Computed values

With DFT-PBEsol, we obtain for a S dopant on a Cl site (SCl) in orthorhombic UPO4Cl (space group Cmcm) (1 out of 4) a total magnetic moment per cell of 7 μ_B and a largest on-site spin moment of 1.579 μ_B. With DFT-PBEsol, we obtain for a neutral H monovacancy (VH) (site 2 of 2) in triclinic K3H2GeNO3 (space group P-1) (periodic cell with 40 atoms) a total magnetic moment per cell of 1 μ_B and a largest on-site spin moment of 0.254 μ_B. With DFT-r2SCAN, we obtain for a S dopant on a N site (SN) (site 4 of 6) in trigonal ScGa2Al3N6 (space group P3m1) (1 out of 18) a total magnetic moment per cell of 1 μ_B and a largest on-site spin moment of 0.059 μ_B. With r2SCAN+D3(BJ)-ATM, we obtain for a N dopant on an O site (NO) in trigonal strontium zincate (SrZnO2) (space group P3121) (1 out of 18) a total magnetic moment per cell of 1 μ_B and a largest on-site spin moment of 0.647 μ_B. Calculations on a Rh dopant on a Ge site (RhGe) in LiNbO3-type zinc metagermanate (1 out of 8) with r2SCAN+D3(BJ)-ATM yield a total magnetic moment per cell of 1 μ_B and a largest on-site spin moment of 0.543 μ_B. Calculations on a neutral Mg monovacancy (VMg) (site 1 of 3) in orthorhombic ordered Mg0.625Zn0.375O (space group F222) (periodic cell with 32 atoms) with MS1 (remark: doubtful) yield a total magnetic moment per cell of 2 μ_B. Calculations on a neutral H monovacancy (VH) in cubic K2NaCrH6 (space group Fm-3m) (periodic cell with 30 atoms) with DFT-r2SCAN yield a total magnetic moment per cell of 9.996 μ_B and a largest on-site spin moment of 3.497 μ_B. Calculations on an As dopant on an O site (AsO) (3-fold site) in sodalite-type C4A3 (1 out of 26) with DFT (LDA) yield a total magnetic moment per cell of 1 μ_B and a largest on-site spin moment of 0.784 μ_B.